Relaxed structures from a DFT study of acetic acid adsorbed on bare Re(0001)

They can include metastable forms and reference structures, such as a clean host or a free molecule. Learned potentials proposed many of the starting structures, and made any amorphous part.

A slab (C2H4O2Re64), relaxed in r2SCAN+rVV10 with the first 32 atoms held:
72
Lattice="11.0061 0 0 -5.503 9.5315 0 0 0 28" pbc="T T F"
Re 0 1.589 5
Re 2.752 1.589 5
Re 5.503 1.589 5
Re 8.255 1.589 5
Re -1.376 3.971 5
Re 1.376 3.971 5
Re 4.127 3.971 5
Re 6.879 3.971 5
Re -2.752 6.354 5
Re 0 6.354 5
Re 2.752 6.354 5
Re 5.503 6.354 5
Re -4.127 8.737 5
Re -1.376 8.737 5
Re 1.376 8.737 5
Re 4.127 8.737 5
Re 1.376 0.794 7.226
Re 4.127 0.794 7.226
Re 6.879 0.794 7.226
Re 9.63 0.794 7.226
Re 0 3.177 7.226
Re 2.752 3.177 7.226
Re 5.503 3.177 7.226
Re 8.255 3.177 7.226
Re -1.376 5.56 7.226
Re 1.376 5.56 7.226
Re 4.127 5.56 7.226
Re 6.879 5.56 7.226
Re -2.752 7.943 7.226
Re 0 7.943 7.226
Re 2.752 7.943 7.226
Re 5.503 7.943 7.226
Re -0.002 1.593 9.516
Re 2.751 1.594 9.508
Re 5.499 1.591 9.52
Re 8.25 1.594 9.507
Re -1.378 3.973 9.52
Re 1.372 3.973 9.52
Re 4.122 3.972 9.513
Re 6.877 3.973 9.512
Re -2.752 6.355 9.516
Re -0.003 6.356 9.519
Re 2.746 6.354 9.511
Re 5.5 6.372 9.531
Re -4.141 8.733 9.531
Re -1.377 8.737 9.512
Re 1.371 8.736 9.51
Re 4.136 8.734 9.53
Re 1.394 0.803 11.594
Re 4.125 0.795 11.606
Re 6.881 0.795 11.604
Re 9.615 0.806 11.595
Re 0.002 3.173 11.61
Re 2.748 3.175 11.615
Re 5.503 3.175 11.608
Re 8.257 3.174 11.609
Re 4.123 5.542 11.589
Re 6.886 5.544 11.592
Re -1.373 5.558 11.606
Re 1.377 5.559 11.606
Re -2.737 7.944 11.595
Re 0 7.945 11.61
Re 2.734 7.945 11.59
Re 5.501 7.942 11.711
H -0.001 0.475 13.74
O 5.483 7.67 13.882
O -0.024 0.227 14.716
C 5.46 8.456 14.837
C 5.382 7.964 16.239
H 5.61 6.903 16.272
H 4.365 8.127 16.604
H 6.056 8.533 16.877

A slab (C2H4O2Re64), relaxed in r2SCAN+rVV10 with the first 32 atoms held:
72
Lattice="11.0061 0 0 -5.503 9.5315 0 0 0 28" pbc="T T F"
Re 0 1.589 5
Re 2.752 1.589 5
Re 5.503 1.589 5
Re 8.255 1.589 5
Re -1.376 3.971 5
Re 1.376 3.971 5
Re 4.127 3.971 5
Re 6.879 3.971 5
Re -2.752 6.354 5
Re 0 6.354 5
Re 2.752 6.354 5
Re 5.503 6.354 5
Re -4.127 8.737 5
Re -1.376 8.737 5
Re 1.376 8.737 5
Re 4.127 8.737 5
Re 1.376 0.794 7.226
Re 4.127 0.794 7.226
Re 6.879 0.794 7.226
Re 9.63 0.794 7.226
Re 0 3.177 7.226
Re 2.752 3.177 7.226
Re 5.503 3.177 7.226
Re 8.255 3.177 7.226
Re -1.376 5.56 7.226
Re 1.376 5.56 7.226
Re 4.127 5.56 7.226
Re 6.879 5.56 7.226
Re -2.752 7.943 7.226
Re 0 7.943 7.226
Re 2.752 7.943 7.226
Re 5.503 7.943 7.226
Re 0.005 1.586 9.53
Re 5.504 1.605 9.525
Re 8.258 1.594 9.516
Re -1.385 3.972 9.508
Re 1.367 3.979 9.493
Re 4.118 3.963 9.549
Re 6.877 3.972 9.52
Re -2.757 6.356 9.522
Re -0.009 6.358 9.511
Re 2.747 6.366 9.506
Re 5.503 6.36 9.51
Re -4.131 8.74 9.522
Re -1.379 8.734 9.508
Re 1.377 8.738 9.512
Re 4.124 8.739 9.518
Re 2.751 1.587 9.56
Re 4.211 0.735 11.621
Re 1.351 0.77 11.647
Re 6.895 0.778 11.59
Re 9.64 0.797 11.604
Re -0.021 3.197 11.595
Re 8.248 3.163 11.61
Re -1.376 5.554 11.61
Re 1.37 5.573 11.588
Re 4.126 5.584 11.585
Re 6.861 5.562 11.612
Re -2.758 7.901 11.606
Re -0.003 7.94 11.604
Re 2.756 7.946 11.61
Re 5.507 7.951 11.603
Re 2.731 3.24 11.673
Re 5.496 3.174 11.67
O 2.937 1.534 13.101
C 3.248 2.832 13.682
O 4.656 2.946 13.876
H 4.991 2.261 14.479
H 1.418 2.867 14.767
C 2.477 3.054 14.943
H 2.603 4.086 15.268
H 2.829 2.383 15.738

A slab (C2H4O2Re64), relaxed in r2SCAN+rVV10 with the first 32 atoms held:
72
Lattice="11.0061 0 0 -5.503 9.5315 0 0 0 28" pbc="T T F"
Re 0 1.589 5
Re 2.752 1.589 5
Re 5.503 1.589 5
Re 8.255 1.589 5
Re -1.376 3.971 5
Re 1.376 3.971 5
Re 4.127 3.971 5
Re 6.879 3.971 5
Re -2.752 6.354 5
Re 0 6.354 5
Re 2.752 6.354 5
Re 5.503 6.354 5
Re -4.127 8.737 5
Re -1.376 8.737 5
Re 1.376 8.737 5
Re 4.127 8.737 5
Re 1.376 0.794 7.226
Re 4.127 0.794 7.226
Re 6.879 0.794 7.226
Re 9.63 0.794 7.226
Re 0 3.177 7.226
Re 2.752 3.177 7.226
Re 5.503 3.177 7.226
Re 8.255 3.177 7.226
Re -1.376 5.56 7.226
Re 1.376 5.56 7.226
Re 4.127 5.56 7.226
Re 6.879 5.56 7.226
Re -2.752 7.943 7.226
Re 0 7.943 7.226
Re 2.752 7.943 7.226
Re 5.503 7.943 7.226
Re 0 1.577 9.521
Re 2.755 1.602 9.503
Re 5.501 1.593 9.52
Re 8.248 1.594 9.498
Re -1.369 3.971 9.543
Re 4.133 3.971 9.511
Re 6.875 3.973 9.507
Re 2.737 6.349 9.518
Re -2.749 6.352 9.496
Re -0.002 6.351 9.536
Re 5.499 6.353 9.512
Re -4.133 8.739 9.51
Re -1.373 8.743 9.506
Re 1.374 8.748 9.505
Re 4.128 8.736 9.505
Re 1.366 3.975 9.564
Re 4.126 0.786 11.602
Re 6.888 0.793 11.602
Re 9.596 0.782 11.647
Re 2.812 3.159 11.579
Re 5.509 3.168 11.611
Re 8.208 3.164 11.575
Re -1.413 5.598 11.611
Re 4.137 5.562 11.6
Re 6.881 5.559 11.596
Re 5.504 7.902 11.592
Re -2.761 7.959 11.578
Re 0.014 7.984 11.587
Re 2.772 7.959 11.581
Re 1.417 0.783 11.654
Re 1.411 5.576 11.708
Re -0.008 3.235 11.773
O 0 1.52 12.873
C 0.098 4.639 13.289
H 2.081 5.683 13.569
O -1.116 5.255 13.835
H -1.762 4.543 13.966
C 1.248 5.085 14.132
H 1.817 4.241 14.527
H 0.935 5.774 14.917

A slab (C2H4O2Re64), relaxed in rev-vdW-DF2 with the first 32 atoms held:
72
Lattice="11.06 0 0 -5.53 9.5782 0 0 0 28.1372" pbc="T T F"
Re 0 1.597 5.024
Re 2.765 1.597 5.024
Re 5.53 1.597 5.024
Re 8.295 1.597 5.024
Re -1.383 3.99 5.024
Re 1.383 3.99 5.024
Re 4.147 3.99 5.024
Re 6.913 3.99 5.024
Re -2.766 6.385 5.024
Re 0 6.385 5.024
Re 2.766 6.385 5.024
Re 5.53 6.385 5.024
Re -4.147 8.78 5.024
Re -1.383 8.78 5.024
Re 1.383 8.78 5.024
Re 4.147 8.78 5.024
Re 1.383 0.798 7.261
Re 4.147 0.798 7.261
Re 6.913 0.798 7.261
Re 9.677 0.798 7.261
Re 0 3.193 7.261
Re 2.765 3.193 7.261
Re 5.53 3.193 7.261
Re 8.295 3.193 7.261
Re -1.383 5.587 7.261
Re 1.383 5.587 7.261
Re 4.147 5.587 7.261
Re 6.913 5.587 7.261
Re -2.766 7.982 7.261
Re 0 7.982 7.261
Re 2.765 7.982 7.261
Re 5.53 7.982 7.261
Re 0.013 1.589 9.572
Re 2.755 1.592 9.577
Re 5.531 1.597 9.555
Re 8.293 1.595 9.555
Re -1.384 3.994 9.554
Re 1.38 3.994 9.556
Re 4.147 3.994 9.556
Re 6.91 3.992 9.563
Re -2.766 6.385 9.556
Re -0.003 6.385 9.562
Re 2.763 6.386 9.562
Re 5.526 6.385 9.557
Re -4.149 8.797 9.574
Re -1.383 8.778 9.558
Re 1.381 8.78 9.562
Re 4.143 8.777 9.554
Re 9.658 0.8 11.643
Re -0.006 3.205 11.649
Re 5.527 7.959 11.644
Re 4.17 0.791 11.653
Re 6.911 0.798 11.664
Re 2.775 3.211 11.651
Re 5.527 3.19 11.664
Re 8.296 3.195 11.66
Re -1.38 5.585 11.664
Re 1.385 5.583 11.662
Re 4.146 5.583 11.669
Re 6.916 5.583 11.663
Re -2.756 7.966 11.651
Re 0.001 7.98 11.66
Re 2.767 7.979 11.662
Re 1.381 0.798 11.758
H 3.128 1.804 13.791
O 1.109 0.637 13.927
O 2.917 1.688 14.785
C 1.778 1.039 14.899
H 0.525 0.063 16.32
C 1.307 0.828 16.3
H 0.891 1.776 16.677
H 2.146 0.552 16.95

A slab (C2H4O2Re64), relaxed in vdW-DF2 with the first 32 atoms held:
72
Lattice="11.3362 0 0 -5.6681 9.8175 0 0 0 28.84" pbc="T T F"
Re 0 1.637 5.15
Re 2.835 1.637 5.15
Re 5.668 1.637 5.15
Re 8.503 1.637 5.15
Re -1.417 4.09 5.15
Re 1.417 4.09 5.15
Re 4.251 4.09 5.15
Re 7.085 4.09 5.15
Re -2.835 6.545 5.15
Re 0 6.545 5.15
Re 2.835 6.545 5.15
Re 5.668 6.545 5.15
Re -4.251 8.999 5.15
Re -1.417 8.999 5.15
Re 1.417 8.999 5.15
Re 4.251 8.999 5.15
Re 1.417 0.818 7.443
Re 4.251 0.818 7.443
Re 7.085 0.818 7.443
Re 9.919 0.818 7.443
Re 0 3.272 7.443
Re 2.835 3.272 7.443
Re 5.668 3.272 7.443
Re 8.503 3.272 7.443
Re -1.417 5.727 7.443
Re 1.417 5.727 7.443
Re 4.251 5.727 7.443
Re 7.085 5.727 7.443
Re -2.835 8.181 7.443
Re 0 8.181 7.443
Re 2.835 8.181 7.443
Re 5.668 8.181 7.443
Re 0.014 1.629 9.818
Re 2.821 1.631 9.824
Re 5.668 1.637 9.799
Re 8.5 1.635 9.799
Re -1.418 4.093 9.798
Re 1.415 4.094 9.8
Re 4.251 4.094 9.8
Re 7.083 4.092 9.807
Re -2.835 6.545 9.8
Re -0.002 6.545 9.806
Re 2.832 6.545 9.807
Re 5.664 6.545 9.801
Re -4.252 9.017 9.82
Re -1.418 8.998 9.802
Re 1.415 9 9.805
Re 4.247 8.997 9.799
Re 4.277 0.813 11.946
Re 9.898 0.82 11.936
Re -0.007 3.287 11.941
Re 2.847 3.292 11.944
Re -2.823 8.164 11.943
Re 5.664 8.157 11.937
Re 1.417 0.818 12.044
Re 7.084 0.817 11.956
Re 5.667 3.27 11.956
Re 8.503 3.274 11.952
Re -1.414 5.725 11.956
Re 1.42 5.722 11.954
Re 4.249 5.723 11.961
Re 7.088 5.723 11.955
Re 0.001 8.18 11.953
Re 2.836 8.178 11.954
O 1.155 0.661 14.341
H 3.209 1.838 14.294
C 1.81 1.028 15.331
O 2.968 1.696 15.256
H 0.358 0.326 16.731
C 1.363 0.741 16.741
H 2.052 0.026 17.195
H 1.395 1.654 17.336

A slab (C2H4O2Re64), relaxed in rev-vdW-DF2 with the first 32 atoms held:
72
Lattice="11.06 0 0 -5.53 9.5782 0 0 0 28.1372" pbc="T T F"
Re 0 1.597 5.024
Re 2.765 1.597 5.024
Re 5.53 1.597 5.024
Re 8.295 1.597 5.024
Re -1.383 3.99 5.024
Re 1.383 3.99 5.024
Re 4.147 3.99 5.024
Re 6.913 3.99 5.024
Re -2.766 6.385 5.024
Re 0 6.385 5.024
Re 2.766 6.385 5.024
Re 5.53 6.385 5.024
Re -4.147 8.78 5.024
Re -1.383 8.78 5.024
Re 1.383 8.78 5.024
Re 4.147 8.78 5.024
Re 1.383 0.798 7.261
Re 4.147 0.798 7.261
Re 6.913 0.798 7.261
Re 9.677 0.798 7.261
Re 0 3.193 7.261
Re 2.765 3.193 7.261
Re 5.53 3.193 7.261
Re 8.295 3.193 7.261
Re -1.383 5.587 7.261
Re 1.383 5.587 7.261
Re 4.147 5.587 7.261
Re 6.913 5.587 7.261
Re -2.766 7.982 7.261
Re 0 7.982 7.261
Re 2.765 7.982 7.261
Re 5.53 7.982 7.261
Re 2.769 1.608 9.546
Re 8.29 1.601 9.541
Re -2.761 6.383 9.538
Re -1.379 8.785 9.549
Re 1.382 8.79 9.549
Re 4.149 8.778 9.549
Re 0.002 1.585 9.564
Re 5.53 1.6 9.563
Re -1.375 3.99 9.585
Re 1.373 3.994 9.605
Re 4.155 3.99 9.553
Re 6.909 3.992 9.55
Re 0.001 6.381 9.577
Re 2.753 6.38 9.56
Re 5.528 6.384 9.556
Re -4.152 8.781 9.554
Re 2.829 3.176 11.634
Re 8.248 3.181 11.634
Re 5.533 7.938 11.649
Re -2.772 7.998 11.634
Re 0.015 8.023 11.644
Re 2.786 7.997 11.637
Re 1.429 0.784 11.707
Re 4.148 0.79 11.656
Re 6.926 0.796 11.656
Re 9.644 0.785 11.699
Re 5.537 3.184 11.665
Re -1.418 5.625 11.662
Re 4.159 5.59 11.655
Re 6.917 5.585 11.652
Re -0.007 3.251 11.822
Re 1.418 5.603 11.755
O 0.003 1.527 12.931
C 0.103 4.662 13.343
H 2.093 5.695 13.644
O -1.123 5.266 13.897
H -1.776 4.541 14.006
C 1.252 5.096 14.201
H 1.817 4.238 14.598
H 0.932 5.783 14.998

A slab (C2H4O2Re64), relaxed in vdW-DF2 with the first 32 atoms held:
72
Lattice="11.3362 0 0 -5.6681 9.8175 0 0 0 28.84" pbc="T T F"
Re 0 1.637 5.15
Re 2.835 1.637 5.15
Re 5.668 1.637 5.15
Re 8.503 1.637 5.15
Re -1.417 4.09 5.15
Re 1.417 4.09 5.15
Re 4.251 4.09 5.15
Re 7.085 4.09 5.15
Re -2.835 6.545 5.15
Re 0 6.545 5.15
Re 2.835 6.545 5.15
Re 5.668 6.545 5.15
Re -4.251 8.999 5.15
Re -1.417 8.999 5.15
Re 1.417 8.999 5.15
Re 4.251 8.999 5.15
Re 1.417 0.818 7.443
Re 4.251 0.818 7.443
Re 7.085 0.818 7.443
Re 9.919 0.818 7.443
Re 0 3.272 7.443
Re 2.835 3.272 7.443
Re 5.668 3.272 7.443
Re 8.503 3.272 7.443
Re -1.417 5.727 7.443
Re 1.417 5.727 7.443
Re 4.251 5.727 7.443
Re 7.085 5.727 7.443
Re -2.835 8.181 7.443
Re 0 8.181 7.443
Re 2.835 8.181 7.443
Re 5.668 8.181 7.443
Re 0.009 1.636 9.835
Re 2.841 1.633 9.782
Re 5.673 1.635 9.807
Re 8.5 1.634 9.793
Re -1.416 4.093 9.813
Re 4.254 4.084 9.79
Re 7.079 4.092 9.795
Re -2.83 6.54 9.78
Re 0.004 6.533 9.835
Re 2.847 6.545 9.768
Re 5.67 6.547 9.795
Re -4.254 9.002 9.805
Re -1.417 9.001 9.782
Re 1.412 9 9.784
Re 4.257 9.001 9.792
Re 1.41 4.101 9.856
Re 4.257 0.809 11.936
Re 2.915 3.271 11.919
Re 8.448 3.275 11.925
Re 7.09 5.729 11.944
Re 5.664 8.114 11.938
Re -2.83 8.2 11.927
Re 0.021 8.201 11.934
Re 2.84 8.16 11.919
Re 1.482 0.795 12.007
Re 7.107 0.81 11.95
Re 9.88 0.792 11.993
Re 5.676 3.26 11.954
Re -1.448 5.732 11.96
Re 4.212 5.732 11.959
Re -0.026 3.339 12.088
Re 1.412 5.726 12.112
O 0.006 1.584 13.229
C 0.462 4.782 13.766
O -0.82 5.524 14.192
H -1.385 4.909 14.703
H 2.023 3.709 14.817
C 1.102 4.252 15.04
H 0.43 3.562 15.568
H 1.345 5.078 15.717
